Calculated properties

- Ti4Rh4As3P (P-43m, no. 215): HSE06 hybrid DFT bulk modulus 184 GPa
- CsRbCaCl4 (I4mm, no. 107): r2SCAN meta-GGA lattice constant a 5.354 Å, lattice constant c 16.94 Å, density 2.738 g/cm³, mean distance to the nearest neighbour 2.879 Å, shortest distance between two atoms 2.678 Å
- VCu2 (001) (I4/mmm, no. 139), 11.3-Å-thick slab: GGA-PBEsol calculated band gap 0.00 eV
- CrSbS3 (001) (Pnma, no. 62), 12.5-Å-thick slab: HSE06 hybrid DFT surface energy 0.10 J/m2
- Ti2RuCoSi2 (100) (Pmn2_1, no. 31), 7.6-Å-thick slab: PET-OMat-S (machine-learned potential) surface energy 2.39 J/m2
- Mg14CuAl (P-6m2): r2SCAN meta-GGA lattice constant a 6.252 Å, lattice constant c 9.921 Å
- In4Ga4Se7Te (P1), Tl substituting for In (site 1 of 4), 1 in 8: rVV10 substitution energy 0.69 eV
- RbK2I3 (P-3m1, no. 164), neutral missing rubidium atom (V_Rb), 24-atom host supercell: r2SCAN meta-GGA mean outward shift of the defect site's first shell of neighbours 0.064 Å, largest shift of a host atom 0.065 Å
- Pt2S3Te (P1, no. 1): rVV10 volume 21.0 Å³/atom
- Ta2Mo2C3 (001) (C2/m, no. 12), 15.6-Å-thick slab: HSE06 hybrid DFT calculated band gap 0.00 eV
- Ag2CuSnS4 (I-4, no. 82), indium at the tin position (In_Sn), on 1 of 4 sublattice sites: BEEF-vdW substitution energy 0.26 eV
- NbOI3 (C2, no. 5), vanadium at the niobium position, on 1 of 6 sublattice sites: GGA-PBEsol calculated widest gap near the Fermi level 0.354 eV, calculated gap between filled and empty levels 0.354 eV
- Ba2NiN2 (001) (I4/mmm, no. 139), 12.6-Å-thick slab: r²SCAN+rVV10 largest spin moment on one atom 1.081 μB
- AuBiOSe (P2_1, no. 4), tellurium at the selenium position (Te_Se) (site 1 of 2), on 1 of 8 sublattice sites: PET-OMat-S (machine-learned potential) substitution energy 0.31 eV
- Sc6SiSe5 (C2/m), (010) surface, 5.7 Å film: r2SCAN meta-GGA mean distance to the nearest neighbour 2.628 Å, distance between the film's outermost nuclei 4.014 Å, shortest distance between two atoms 2.515 Å
- Zr2Ta2Rh (110) (I4/mmm, no. 139), 9.4-Å-thick slab: HSE06 hybrid DFT work function 4.26 eV
- Ba6Ni5O15 (R32, no. 155), arsenic at the nickel position (As_Ni) (site 2 of 3), on 1 of 5 sublattice sites: HSE06 hybrid DFT (remark: doubtful: it includes the strain energy of another functional's geometry) substitution energy -2.78 eV
- Ba2HfNbO6 (Fm-3m, no. 225): GGA-PBEsol density of states within about 0.4 eV of the Fermi level 0.227 states/eV per atom, shear modulus (Hill average) 97.36 GPa, Young's modulus (Hill average) 247.5 GPa, elastic constant C11 352.5 GPa, elastic constant C12 94.23 GPa, elastic constant C44 80.48 GPa
- CaMnIn4Se8 (R3m), Ga substituting for In (6-fold site), 1 in 8: r2SCAN meta-GGA density of states within about 0.4 eV of the Fermi level 0.090 states/eV per atom, spin polarisation near the Fermi level 86.47 %, net spin moment of the cell 9.923 μB, largest spin moment on one atom 4.494 μB
- Ag3AuIn8 (Ibam, no. 72): HSE06 hybrid DFT density of states within about 0.4 eV of the Fermi level 0.321 states/eV per atom
- Mo2N (Pmmn), neutral N vacancy, 24-atom cell, N-rich: GGA-PBEsol formation energy 1.79 eV
- LaRhGa (11-20) (P6_3/mmc, no. 194), 4.4-Å-thick slab: GGA-PBEsol (remark: doubtful) density of states within about 0.2 eV of the Fermi level 0.744 states/eV per atom
- Hf5Ga2C3 (P-1, no. 2), neutral native hafnium interstitial (Hf_i), 30 atoms per supercell, pure elements as reference: SOGGA (remark: doubtful: it includes the strain energy of another functional's geometry) formation energy 1.15 eV
- BaSi2 (P6/mmm, no. 191), chromium at the silicon position (Cr_Si), on 1 of 24 sublattice sites: r2SCAN meta-GGA lattice constant a 4.135 Å, lattice constant c 5.140 Å, mean distance from the doped site to its 3 nearest neighbours 2.462 Å, change in volume per atom 1.570 %
- Zr2V3W (R-3m, no. 166), neutral vanadium-on-tungsten antisite, 24 atoms per supercell, pure elements as reference: PET-MAD-S 1.6 (machine-learned potential) formation energy 0.46 eV
- La2IrPd (P21/m), (010) surface, 8.7 Å film: N12 density of states within about 0.2 eV of the Fermi level 0.744 states/eV per atom
- NaCr3O8 (C2/m, no. 12), nitrogen at the oxygen position (N_O) (site 3 of 3), on 1 of 24 sublattice sites: GGA-PBEsol substitution energy 3.63 eV
- MnGaAl (P4_2/mmc, no. 131), neutral interstitial hydrogen (H_i), 24-atom host supercell: PBEsol+DMFT largest lasting moment of a d shell in the paramagnet 1.640 μB, largest instantaneous moment of a d shell 2.436 μB
- MgCu5Ga2 (P4/mmm, no. 123), neutral interstitial oxygen (O_i), 32 atoms per supercell, pure elements as reference: HSE06 hybrid DFT (remark: doubtful: it includes the strain energy of another functional's geometry) formation energy -1.15 eV
- TiMnCoSn (F-43m), Mo substituting for Mn, 1 in 8: optB86b-vdW (remark: doubtful: it includes the strain energy of another functional's geometry) substitution energy 1.07 eV
- Ga4AlAs4Sb (11-20) (R3m, no. 160), 8.1-Å-thick slab: r2SCAN meta-GGA surface energy 0.65 J/m2
- AgBrCl (P2_1/m, no. 11), two-dimensional crystal, 1-layer-thick film: r²SCAN+D4 cleavage energy 0.24 J/m2